Calculated properties

Crystal  Space group  Case  Functional  E_form [eV/atom]
BiSSbTe2  R3m, rhombohedral  2D form, 1 layer  PBE+D3(BJ)  -0.12
Al2AsGa3Sb4  Imm2, orthorhombic  -  GGA-PBEsol  -0.14